Calculated properties

HSE06 on r2SCAN geometries run on amorphous InGaZnO4, In atom (bonded to 6 O; 3.75 Å from the defect) at an O vacancy (charge 0; the missing O was bonded to 3 In and 1 Zn; nearest metals In at 1.3 Å, In at 2.1 Å, Zn at 2.2 Å, In at 2.9 Å and Ga at 3.0 Å) (remark: such values missed their lab check, which had only other elements; a learned potential made the glass) finished: quadrupole coupling C_Q of ¹¹⁵In = 239 MHz
transition-state theory on optB88-vdW//r2SCAN+rVV10 run on clean tungsten (110) surface, MoOCl4 adsorbed on a full inhibitor layer of pyridine (bound by pyridine → C5H4N* + ½ H2; 4.7 per nm²), less one molecule per cell,, in-plane cell area 1.48 nm² (remark: not checked against measurements; the inhibitors move aside, over an unknown barrier; with estimated vibrations) finished: Arrhenius activation energy of molecular desorption (400 °C) = 2.19 eV, log10 of the rate constant of molecular desorption in s⁻¹ (250 °C) = -3.2, log10 of the rate constant of molecular desorption in s⁻¹ (400 °C) = 1.6, log10 of the rate constant of molecular desorption in s⁻¹ (550 °C) = 4.5
HSE06 run on an N dangling bond (backed by two Si) with O in place of the N near the interface of Si3N4 on Si(001), 0.6 Å into the amorphous Si3N4 from interface 2 (remark: one site in one model; shallow levels aren't counted) finished: stable charge across the gap of Si = 0.00 e
r2SCAN+rVV10 run on a-Si3N4 with 4.3 NH2/nm² and 4.3 NH/nm², reaction N-H* + HfCl4 → N-HfCl3* + HCl at a full inhibitor layer of benzoic acid (bound by PhCOOH + NH2* → C7H5O2* + NH3; 4.3 per nm²), less one molecule per cell,, in-plane cell area 1.16 nm² (remark: one patch of a glass that a learned potential made; the slab has a lower form) finished: reacting Hf-N distance at the transition state = 2.07 Å, reacting N-H distance at the transition state = 1.96 Å, reacting Hf-Cl distance at the transition state = 3.28 Å, reacting H-Cl distance at the transition state = 1.33 Å